Calculated properties

DFT-PBEsol predicts that scandium aluminate (Cm) (ε_biax = +0.75% in the (100) plane) has a unit cell dimension a of 12.41 angstrom, a lattice parameter b of 3.133 angstrom, a unit cell dimension c of 5.958 angstrom, a volumetric mass density of 3.561 g/cm3, a mean nearest-neighbour (NN) spacing of 1.868 angstrom and a distance from aluminum to the closest atom in its first coordination shell of 1.814 angstrom. Experimentally, unstrained ScAlO3 (perovskite, Pnma) has a density of 4.28 g/cm³. DFT-PBE gives Sn3Ge3Si4 (Imm2) (ε_biax = +1.2% in the (100) plane) a unit cell dimension a of 4.148 angstrom, a lattice parameter b of 4.225 angstrom, a unit cell dimension c of 29.94 angstrom, a volumetric mass density of 4.343 g/cm3, a mean nearest-neighbour (NN) spacing of 2.527 angstrom and a distance from tin to the closest atom in its first coordination shell of 2.611 angstrom.